Computed values

## polar orthorhombic (space group No. 29) ZrO2 co-substituted with Y (12.5% of cation sites) and Si (6.25% of cation sites) plus compensating O-site vacancies (3.12% of O sites), fully relaxed, single Zr26Y4Si2O62 SQS
r2SCAN+rVV10 results
remark: not checked against measurements
K_VRH: 190 GPa
Hill shear modulus, GH: 80 GPa